Simulation summary

According to r²SCAN, an In atom (bonded to 6 O at 2.09 to 2.40 Å) in InGaZnO4 quenched into the amorphous state at 3 K ps⁻¹ (defect-free, quenched sample 3) (remark: such values missed their lab check, which had only other elements; a learned potential made the glass) has a ¹¹⁵In C_Q of 198 MHz and an EFG asymmetry parameter η of 0.73.